crystal & symmetry & case & theory & remark & result \\
\hline
Ruddlesden-Popper phase Ca3Sn2O7 & - & stress-free, space group Cmc21, the ideal Ruddlesden-Popper cell's axes a ≤ b & PBEsol & the same calculation in r2SCAN+rVV10 missed its lab check & polar soft-mode frequency ωSM along a 173 1/cm; soft-mode frequency along the b axis 173 1/cm; ω_soft (E ∥ c) 94 1/cm; ratio of the soft-mode dielectric strength to the ionic permittivity along a 0.16; soft-mode fraction of the ionic dielectric constant along b 0.16; proportion of the ionic dielectric response along c arising from the soft phonon 0.12 \\
CaF2 & Fm-3m & fluorite-type structure, in tension along [110], other stresses relaxed & r2SCAN & past the first instability in r2SCAN & strain perpendicular to both the pulling direction and [001] at 27.5% axial extension -7.8 %; strain perpendicular to both the pulling direction and [001] at 30% axial extension -8.2 %; strain perpendicular to both the pulling direction and [001] at 32.5% axial extension -8.5 % \\
Si(100)-(2×1), with one H on each dimer atom & - & band of the antisymmetric C-H stretch of CH3 bonded to N (the higher in wavenumber of 2 such; one mode per cell) at the reacting site after the step Si-H* + Hf(NEtMe)4 → Si-Hf(NEtMe)3* + HNEtMe, 1.2 nm² cell & r2SCAN+rVV10 & the product may have lower forms & harmonic frequency 3074 1/cm; ν_anh (Morse estimate) 2944 1/cm; ω_harm (D in place of H) 2275 1/cm \\
dissociation step *Mo(CO)₂(NO) → *Mo(CO)₂ + *NO on the (110) facet of Mo & - & - & optB88-vdW//rev-vdW-DF2 & the same calculation in rev-vdW-DF2 missed its lab check; the barrier may be far too high, as the path may not begin at the reactant's lowest pose; no saddle, as the path falls straight to the products & maximum energy along the proposed reaction path, relative to the adsorbed reactant 0.47 eV \\
first transition state in the aqueous cleavage of the Ge-N bond of Ge(OH)3-NHGeH3 (a cluster model of germanium oxynitride) by H3PO4 & - & 3 further explicit waters, etchant at 1 mol/L, associative path; at this point: Ge-O forms & B3LYP-D4/C-PCM & - & interatomic distance r(Ge-N) for the bond to the departing group 1.925 angstrom; magnitude of the imaginary wavenumber 61 1/cm; Ge···O distance for the bond being formed 2.911 angstrom; angle between the forming bond and the leaving-group bond 166 ° \\
amorphous-phase InGaZnO4 & - & Zn atom (bonded to 4 O; to 3 O without the defect; 2.71 Å from the defect) at interstitial H (charge -1; as a hydroxyl; nearest metals Zn at 2.6 Å, Zn at 2.7 Å, In at 2.7 Å, Ga at 3.1 Å and Ga at 3.3 Å) & LAK on r2SCAN geometries & such values missed their lab check; a learned potential made the glass; metals trap two of the electrons, and in HSE06 such forms are almost never as stable as charge +1; includes a lasting rearrangement of the glass & ⁶⁷Zn quadrupole coupling C_Q (eQV_zz/h) 36.3 MHz \\
hexagonal SrPt3Al2 & No. 191 & (11-20) top surface, current along [0001], single crystal with fully diffuse surfaces & PBEsol + a Boltzmann size-effect model & not checked against measurements; its bulk resistivity comes from a calculation that missed its lab check; the lattice has imaginary phonons at 295 K in one or more functionals & thin-film resistivity at 295 K and 5 nm thickness 8.16 μΩ cm; thin-film resistivity at 295 K and 10 nm thickness 6.61 μΩ cm; thin-film resistivity at 295 K and 20 nm thickness 5.83 μΩ cm \\
c-boron nitride & - & substitutional C impurity at the N site, charge 0, spin 1/2, about C3v symmetry, nucleus: N with 4 B at 1.56 to 1.59 Å, 2.5 Å from the atom with the most spin, mean of 3 alike & r2SCAN on HSE06 geometries & in a test radical the isotropic part was over 25% off the all-electron value & isotropic ¹⁴N hfcc 7.59 MHz; axial part b of the ¹⁴N hyperfine interaction (A∥ = a_iso + 2b) 3.33 MHz \\
unsupported (011) nanosheet comprising 16 cationic layers of m-HfO2 (P21/c) & - & bare & r2SCAN+rVV10 & not checked against measurements & diagonal component of the surface stress tensor along the 5.09 Å cell edge (tension positive) -1.57 N/m; surface stress perpendicular to the 5.09 Å cell edge (tensile positive) 2.17 N/m; absolute off-diagonal component of the surface stress tensor, with one axis along the 5.09 Å cell edge 0.33 N/m \\
bare Cu(111) & - & reaction Mo(NtBu)2(NMe2)2 → Mo(NtBu)(NMe2)2* + NtBu* (Mo(NtBu)2(NMe2)2 = bis(tert-butylimido)bis(dimethylamido)molybdenum), 1.48 nm² cell & r2SCAN+rVV10 & not checked against measurements & reaction energy before product desorption, relative to the separated reactants -2.16 eV \\
bare TiN(100) slab & - & reaction [C8H10N]* + Ru(EtCp)2 → EtCp* + [C8H10N]Ru(EtCp)* (Ru(EtCp)2 = bis(ethylcyclopentadienyl)ruthenium) at a full inhibitor layer of N,N-dimethylaniline (bound by PhNMe2 → C8H10N* + ½ H2; 2.2 per nm²), less one molecule per cell,, 1.78 nm² cell, gas at 10 Pa & transition-state theory on r2SCAN+rVV10 & not checked against measurements; from a constrained structure, not a true saddle; its electronic state is in doubt; the final products' energy is unknown; with estimated vibrations & log10 of the net rate per site in s⁻¹ at 150 °C, ignoring competing reactions -52.7; log10 of the net rate per site in s⁻¹ at 250 °C, ignoring competing reactions -42.1; log10 of the net rate per site in s⁻¹ at 350 °C, ignoring competing reactions -35.4 \\
amorphous WO3 slab with a surface OH density of 4.1 per nm², modeling the native oxide on tungsten & - & reaction O-H* + MoO2(acac)2 → O-MoO2(acac)* + Hacac (MoO2(acac)2 = bis(acetylacetonato)dioxomolybdenum), 1.46 nm² cell & r2SCAN+rVV10 & one patch of a glass that a learned potential made & final-state (FS) bond length of the new Mo–O bond 1.97 angstrom \\
zinc-blende Si0.5Ge0.5 & No. 216 & F interstitial defect, an ordered alloy, in its lowest form at each charge & r2SCAN & not checked against measurements & lowest eigenvalue of the elastic dipole tensor in charge state -1, with the Fermi level at the VBM (positive for lattice expansion) 1.6 eV; second-largest principal value of the elastic dipole tensor Pij at q = -1 with the Fermi level at the valence band edge (positive sign for expansion) 4.3 eV; largest principal value of the elastic dipole tensor in charge state -1 with the Fermi level at the VBM (positive for lattice expansion) 4.3 eV \\
(0001)-oriented wurtzite Al0.67Sc0.33N between short-circuited rhodium-terminated RhAl(001) electrodes & - & 8 cation planes thick, ordered alloy with zigzag chains of the rarer cation, CsCl-type RhAl strained to fit the film, abrupt single-domain model & PBEsol on r2SCAN+rVV10 geometries & the same calculation in r2SCAN+rVV10 missed its lab check; the electrode is strained by up to 5.3%; includes any change in the interface's bonding & Φn(P away from electrode) − Φn(P toward electrode) 0.85 eV \\
isolated He⁰–Mn⁰ atom pair & - & lowest electronic state found, head-on collision, by centre-of-mass energy & scalar-relativistic CCSD(T) & not checked against measurements & closest-approach distance at 1000 eV 0.2178 angstrom; closest-approach distance at 3000 eV 0.1156 angstrom \\
silicon dangling bond with three oxygen back bonds near the interface between SiO2 and Si(001) (model 2) & - & 2.6 Å into the amorphous SiO2 from interface 1, Fermi level at the VBM of Si, against H2 molecules & r2SCAN & one site in one model; its depth differs with its charge; not checked against measurements & formation energy of the defect in charge state +1 relative to the same site passivated by hydrogen 2.27 eV \\
excess Cu atom in non-crystalline Ni50Zr50 & - & relaxed from the largest voids, mean over sites & PBEsol on r2SCAN geometries & the same calculation in r2SCAN missed its lab check; a learned potential made the glass; single hops understate the barrier to diffusion & lowest single-hop migration barrier 0.71 eV \\
trigonal silicon(IV) oxide (SiO2) & No. 152 & α-quartz structure, in shear on (01-11) along [2-1-10], other stresses relaxed & r2SCAN & the indices depend on the axes' setting, which may be turned 180° about c from the usual one & relative change in shear-plane spacing at 1.4% shear strain 0.0 %; relative change in shear-plane spacing at 3.5% shear strain -0.1 %; relative change in shear-plane spacing at 7% shear strain -0.3 %; relative change in shear-plane spacing at 10.5% shear strain -0.6 %; relative change in shear-plane spacing at 14% shear strain -1.0 %; relative change in shear-plane spacing at 17.5% shear strain -1.3 % \\
polar Pca2₁ phase of HfO2 with 3.12 cat.% Ba and compensating vacancies on 1.56% of O sites & - & (001) film at -2% biaxial strain, one quasi-random Hf31BaO63 cell, single domain, axis 1 the long one and 3 along the polarization as counted from fluorite & r2SCAN+rVV10 & not checked against measurements & C11 455 GPa; C22 385 GPa; C33 408 GPa; C23 142 GPa; C13 138 GPa; C12 191 GPa \\
polar o-HfO2 co-doped on the cation sublattice with Al (12.5%) and Nb (12.5%) & - & stress-free, one quasi-random Hf24Al4Nb4O64 cell & PBEsol & - & mean static k value at fixed strain 25.5; static dielectric constant along the long a axis at fixed strain 20.0; clamped static relative permittivity along b 28.2; static dielectric constant along the polar c axis at fixed strain 28.3 \\
AlN in the B4 (wurtzite) structure & - & (0001) film at -3% biaxial strain, lowest unconstrained path found for polarization reversal in 48 formula units & r2SCAN & not checked against measurements & switching barrier Eb 105.8 meV per formula unit \\
a-Al2O3 with a surface OH coverage of 7.2 per nm² & - & reaction AlMe3 → AlMe2* + Me* (AlMe3 = trimethylaluminium) at a full inhibitor layer of bis(dimethylamino)dimethylsilane (bound by SiMe2(NMe2)2 + H* → SiC4H12N* + C2H7N; 1.8 per nm²), less one molecule per cell,, 1.11 nm² cell, gas at 10 Pa & transition-state theory on rev-vdW-DF2//r2SCAN+rVV10 & not checked against measurements; one patch of a glass that a learned potential made; the slab has a lower form; with estimated vibrations & log10(k/s⁻¹) from the adsorbed state at 250 °C 8.4 \\
amorphous Si3N4 with 4.3 NH2 and 4.3 NH per 100 Å² of surface & - & reaction Ru(chd)(CO)3 → Ru(chd)(CO)2* + CO (Ru(chd)(CO)3 = tricarbonyl(1,3-cyclohexadiene)ruthenium) at a full inhibitor layer of acetylacetone (enol) (bound by Hacac + NH2* → C5H7O2* + NH3; 3.4 per nm²), 1.16 nm² cell, gas at 10 Pa & transition-state theory on HSE06-D3(BJ)//r2SCAN+rVV10 & not checked against measurements; from a constrained structure, not a true saddle; its edge-sharing tetrahedra may be unusually reactive; one patch of a glass that a learned potential made; the slab has a lower form; with estimated vibrations & log10(k/s⁻¹) from the adsorbed state at 250 °C -41.4 \\
single Al interstitial in amorphous SiOₓ, x = 1.5 & - & mean over cells' lowest sites & r2SCAN & not checked against measurements; the glass is a bond-switching model; inside a band & ε(+/3+) − Ev -0.39 eV \\
cubic diamond (carbon) & - & substitutional Mo atom, neutral, 2 unpaired electrons & PBEsol & from a small supercell, whose images affect the defect strongly & isotropic on-site force constant of Mo 39.9 eV/Å² \\
free-standing (100) slab of antipolar orthorhombic (Pbca) ZrO2 with 6 cation layers & - & indexed on a 10.1 × 5.3 × 5.1 Å cell, with 1 × (O replaced by 2 Cl) on each face per 27 Å² cell & one-shot HSE06 on r2SCAN+rVV10 orbitals and geometries & not checked against measurements & surface energy per unit area (mean of both faces, relative to the crystal and free HCl and H2O at 0 K) 0.95 J m-2; E_form referenced to monoclinic P21/c bulk and free molecular HCl and H2O at 0 K 318.6 meV per cation; bulk energy difference ΔE, parent phase minus monoclinic (P21/c) phase 54.5 meV per cation; ΔE per O → 2 Cl exchange vs. the bare slab (HCl in, H2O out, negative if favorable) -1.347 eV; IE shift vs. bare film (from bulk Ev, avg. of both faces) 1.26 eV \\
non-crystalline In–Ga–Zn oxide with [In]:[Ga]:[Zn] = 5:1:3 & - & O atom (bonded to 1 Ga and 2 Zn; 2.65 Å from the defect) at an O vacancy holding one H (charge -1; as H on metal; the missing O was bonded to 1 Ga and 2 Zn; nearest metals Zn at 2.0 Å, Zn at 2.0 Å, Ga at 2.1 Å, In at 2.6 Å and Ga at 3.3 Å) & HSE06 on r2SCAN geometries & such values missed their lab check; a learned potential made the glass; metals trap two of the electrons, and in HSE06 such forms are almost never as stable as charge +1 & ¹⁷O quadrupolar coupling constant C_Q 4.54 MHz \\
Ga substituting for W in free-standing monolayer 2H-WSe2 & - & - & HSE06 & such sites, shapes and spins missed their lab check & net magnetic moment from spin at q = -2 1 μB; nearest-neighbour Ga–Se distance in charge state -2 2.51 angstrom; Bader charge of Ga for the defect in charge state -2 1.18 e \\
surface reaction Ir(CH2CHCH2)2(ads) + H(ads) → Ir(CH2CHCH2)(ads) + CH3CHCH2(ads) on Ir(111) & - & - & harmonic transition-state theory on r2SCAN+rVV10//rev-vdW-DF2 & the same calculation in rev-vdW-DF2 missed its lab check on barriers; the barrier may be far too high, as the path may not begin at the reactant's lowest pose & log10 of the forward rate constant in site⁻¹ s⁻¹ at 200 °C and unit coverages -1.3; log10 of the forward rate constant in site⁻¹ s⁻¹ at 300 °C and unit coverages 1.2; log10 of the forward rate constant in site⁻¹ s⁻¹ at 400 °C and unit coverages 3.0; log₁₀(k_−1/s⁻¹), reverse step, per site with θ = 1 for each reacting adsorbate, T = 300 °C 3.9 \\
bare (110)-oriented surface of rutile-structured TiO2 & - & - & HSE06 ΔSCF on r2SCAN+rVV10 geometries & its calibration, in a metal, may not carry over & Ti 2p3/2 binding energy (interior line, about 4 Å deep, referenced to the vacuum level, calibrated to one measured line) 464.07 eV \\
non-crystalline In–Ga–Zn oxide with [In]:[Ga]:[Zn] = 1:1:2 & - & Ga atom (bonded to 4 O; 2.78 Å from the defect) at interstitial H (charge -1; as a hydroxyl; nearest metals Zn at 2.4 Å, Zn at 2.4 Å, Zn at 2.5 Å, Ga at 2.8 Å and In at 3.0 Å) & r2SCAN & such values missed their lab check; a learned potential made the glass; it may ionize in a larger cell; metals trap two of the electrons, and in HSE06 such forms are almost never as stable as charge +1 & ⁷¹Ga quadrupolar coupling constant C_Q 6.5 MHz; ηQ 0.88 \\
AlB2-type VB2 & P6/mmm & - & r2SCAN with spin–orbit coupling & not checked against measurements & Sharvin conductance per unit area through the (0001) plane 1.17 ×10¹⁵ S/m²; Sharvin conductance per unit area through the (10-10) plane 0.980 ×10¹⁵ S/m²; Sharvin conductance per unit area through the (11-20) plane 0.983 ×10¹⁵ S/m²; Sharvin conductance per unit area through the (10-11) plane 1.04 ×10¹⁵ S/m²; orientation-averaged ballistic conductance per unit area 1.03 ×10¹⁵ S/m² \\